Computed values

formula	space group	case	method	remark	result
LaTe2I2	-	freestanding sheet	HSE06@PBE	-	ionization potential (IP) 6.1 eV
BiSbTe3	No. 160	pressurized to 4 GPa	PBEsol	doubtful: the k-mesh, or the interpolation on it, may be too coarse	mean density of states in a window of roughly ±0.2 eV centred on E_F 0.391 states/eV per atom
Sn3Ge6Si	No. 160	-1% (0001) biaxial strain	MACE-MPA-0 (machine-learned potential)	-	average volume per atom 26 Å3/atom
Sn2Ge3Si3	No. 8	-	PET-MAD-S 1.6 (machine-learned potential)	-	Hill-averaged shear modulus G_H 36.58 GPa; Young's modulus (Voigt–Reuss–Hill average) 92.11 GPa; Poisson's ratio (Hill) 0.259; empirically predicted hardness H_V 5.524 GPa; polycrystalline longitudinal sound velocity 4.969 km s⁻¹; transverse elastic wave velocity in the polycrystal 2.834 km s⁻¹